First-principles data

Ca3Cu4Al2 (C2/m)
functional: r2SCAN meta-GGA
CIELAB lightness L*: 85
CIELAB a*: -2
CIELAB yellow-blue coordinate b*: 1
chroma C*: 3